{"formula": "a-SiO2 with a surface OH coverage of 4.1 per nm²", "case": "reaction O-H* + Hf(MeCp)2Me(OMe) → O-Hf(MeCp)2Me* + MeOH (Hf(MeCp)2Me(OMe) = methoxo(methyl)bis(methylcyclopentadienyl)hafnium) at a full inhibitor layer of bis(dimethylamino)dimethylsilane (bound by SiMe2(NMe2)2 + H* → SiC4H12N* + C2H7N; 2.1 per nm²), surface cell area 1.45 nm², p = 10 Pa", "xc": "transition-state theory on r2SCAN+rVV10", "remark": "not checked against measurements; one patch of a glass that a learned potential made; the slab has a lower form; with estimated vibrations", "log10(ν / s⁻¹) of the reaction out of the adsorbed state at 250 °C": 9.1, "log10 of the first-order rate constant for reaction of the adsorbed species, in s⁻¹, at 250 °C": -4.8}
{"formula": "amorphous Si3N4 with 4.3×10¹⁴ cm⁻² NH2 and 4.3×10¹⁴ cm⁻² NH", "case": "reaction NH2* + BuNH2 → C4H10N* + NH3 (BuNH2 = butylamine), surface cell area 1.16 nm², p = 10 Pa", "xc": "transition-state theory on r2SCAN+rVV10", "remark": "this method missed its lab check on sticking probabilities; a higher saddle may lie on the way; its edge-sharing tetrahedra may be unusually reactive; one patch of a glass that a learned potential made; the slab has a lower form; with estimated vibrations", "log10(ν / s⁻¹) of the reaction out of the adsorbed state at 250 °C": 13.2, "log10 of the first-order rate constant for reaction of the adsorbed species, in s⁻¹, at 250 °C": -3.7}
{"formula": "bare Ru(0001)", "case": "reaction [C4H9S]* + RuCp2 → C5H5* + [C4H9S]Ru(C5H5) (RuCp2 = bis(cyclopentadienyl)ruthenium) at a full inhibitor layer of butanethiol (bound by BuSH → C4H9S* + ½ H2; 5.7 per nm²), less one molecule per cell,, 1.57 nm² cell, gas at 10 Pa", "xc": "transition-state theory on r2SCAN+rVV10", "remark": "not checked against measurements; from a constrained structure, not a true saddle; includes a rearrangement of the surface; the top may be a constrained point on the way into the layer; with estimated vibrations", "log10(ν / s⁻¹) of the reaction out of the adsorbed state at 250 °C": 12.1, "log10 of the first-order rate constant for reaction of the adsorbed species, in s⁻¹, at 250 °C": -13.8}